compound	space group	system	method	result
Zn₃PI₃	Pm	uniaxial ε_[100] = -3.6%, ε_⊥ = 0	r²SCAN	E_strain 8.603 meV atom⁻¹; σ (uniaxial, tension positive) -2.642 GPa
rock-salt YN	Fm-3m	-1.5% uniaxial strain along [001]	optB88-vdW	E_strain 3.387 meV atom⁻¹; σ (uniaxial, tension positive) -4.929 GPa
zinc-blende InN	-	(001)-plane biaxial strain: +2.4%, cell clamped out of plane	GFN1-xTB (tight binding)	E_strain 9.737 meV atom⁻¹; average in-plane stress (tensile positive) 3.673 GPa
Ta5Pd2	I4/mmm	+2.4% biaxial strain in the (001) plane, other dimensions held	MACE-MPA-0 (machine-learned potential)	E_strain 25.63 meV atom⁻¹; average in-plane stress (tensile positive) 9.175 GPa
K2LiScI2Br4	I4/m	+0.75% biaxial strain in the (110) plane	PET-OMAD-S (machine-learned potential)	E_strain 0.380 meV atom⁻¹; average in-plane stress (tensile positive) 0.259 GPa
MgHg6Se5Te2	R3m	-2.4% biaxial strain in the (0001) plane	HSE	E_strain 9.160 meV atom⁻¹; average in-plane stress (tensile positive) -2.012 GPa
Sc₂Se₃	Immm	uniaxial strain ∥ [010]: +1%	PET-OMat-S (machine-learned potential)	E_strain 0.963 meV atom⁻¹; σ (uniaxial, tension positive) 1.226 GPa
La₂PdSi₃	Pmm2	biaxially strained by +3% in the (001) plane	PET-MAD-S 1.6 (machine-learned potential)	E_strain 13.72 meV atom⁻¹; average in-plane stress (tensile positive) 3.235 GPa